Computed values

DFT (r2SCAN) gives orthorhombic Mg-Ga compound Mg5Ga (Cmmm) an average QTAIM atomic volume of Mg of 14.6 Å^3 and an average QTAIM atomic volume of Ga of 52.5 Å^3.
hybrid DFT (HSE06) gives monoclinic C15H13ClN2O (P2_1) a calculated direct band gap of 4.29 eV and a calculated electronic band gap E_g with SOC included of 4.22 eV.
hybrid DFT (HSE06) gives Cs4Zr3Se14 (C2/c) a calculated direct band gap of 2.30 eV and a calculated electronic band gap E_g with SOC included of 2.28 eV.
DFT (r2SCAN) gives monoclinic Na4PbPd3O8 (sodium lead palladium oxide) (C2/m) an average QTAIM atomic volume of Na of 8.2 Å^3, an average QTAIM atomic volume of Pb of 13.8 Å^3, an average QTAIM atomic volume of Pd of 15.6 Å^3 and an average QTAIM atomic volume of O of 13.5 Å^3.
r²SCAN+U+rVV10 gives monoclinic MoC3OS2Cl7 (Pc) a S 3p orbital occupancy per atom of 3.5, a VBM-referenced center of mass of the occupied S 3p partial DOS of -4.08 eV, a Cl 3p orbital occupancy per atom of 5.2 and a VBM-referenced center of mass of the occupied Cl 3p partial DOS of -2.40 eV.
DFT (r2SCAN) gives tetragonal Mg-Rh-Cu compound Mg5Rh4Cu (P4/mmm) a volume per atom of 15 Å³ per atom.
DFT (r2SCAN) predicts that Zr3Rh2PdZnAl2 (Amm2) has an imaginary part of the interband dielectric function at 3 eV of 15 and an imaginary part of the interband dielectric function at 5 eV of 10.
r²SCAN+rVV10 shifted to the HSE06 gap gives SrH2Br4 (I-42d) a long-wavelength limit of the optical refractive index n_∞ of 1.84, a clamped-ion dielectric permittivity ε(∞) of 3.40, a refractive index at 589 nm of 1.88, a static electronic birefringence of 0.185, a birefringence at a wavelength of 589 nm of 0.201 and a V_d of 33.
DFT (r2SCAN) gives K2TlCd2F7 (I4/mmm) a m*_DOS (electrons) of 0.67 m_e, a CB effective density of states at 300 K of 1.4e+19 cm^-3, an energy separation to the next conduction band of 0.75 eV, an effective mass of holes of 2.2 m_e, a hole DOS mass m_dh of 10 m_e and an effective density of states in the valence band at 300 K of 7.9e+20 cm^-3.
DFT (r2SCAN) predicts that orthorhombic MgPd4Te (magnesium palladium telluride) (Amm2) has a plasma energy of 4.91 eV, a Fermi velocity v_F (rms) of 6.35 ×10⁵ m/s, a product of resistivity and mean free path of 13.6 ×10⁻¹⁶ Ω m², a lowest plasma frequency ω_p of 4.11 eV, a max. plasma freq. of 5.75 eV and a product of bulk resistivity and mean free path (ρ_0λ) along the optimal axis of 10.0 ×10⁻¹⁶ Ω m².
DFT (r2SCAN) predicts that hexagonal Ni-Pt compound Ni3Pt (P6_3/mmc) has a R(450 nm) of 61 %, a R(550 nm) of 66 %, a R(633 nm) of 71 % and a R(650 nm) of 72 %.
DFT (r2SCAN) gives rhombohedral Ba-Pd-Au compound BaPd2Au (R-3m) a mean Bader charge on barium atoms of 1.34 e, a mean Bader charge on palladium atoms of -0.40 e and a mean Bader charge on gold atoms of -0.55 e.